{"compound": "Sc4OsCd3", "space_group": "P4/mmm", "method": "DFT (r2SCAN)", "density of states at the Fermi level with spin-orbit coupling [per eV per atom]": 0.67}
{"compound": "Ta2V3Ru", "space_group": "R-3m, No. 166", "system": "99Ru Mössbauer spectrum", "method": "DFT (r2SCAN)", "Ru isomer shift relative to Ru metal [mm/s]": 0.36, "eQV_zz(Ru) [mm/s]": 0.07, "electric field gradient Vzz at Ru [×10²¹ V/m²]": 0.86, "quadrupole asymmetry parameter for ruthenium": 0.00}
{"compound": "Nb15Mo", "space_group": "Cmmm, No. 65", "method": "DFT (r2SCAN)", "reflectivity at 450 nm [%]": 58, "reflectivity at 550 nm [%]": 56, "reflectivity at 633 nm [%]": 57, "reflectivity at 650 nm [%]": 57}
{"compound": "La2Pd5Si", "space_group": "I4mm, No. 107", "method": "DFT (r2SCAN)", "unscreened plasma frequency [eV]": 1.29, "RMS Fermi velocity [×10⁵ m/s]": 3.68, "ρ·λ [×10⁻¹⁶ Ω m²]": 132, "lowest free-carrier plasma energy [eV]": 0.98, "largest intraband plasma frequency [eV]": 1.41, "product of resistivity and electron mean free path along the most favourable axis [×10⁻¹⁶ Ω m²]": 114}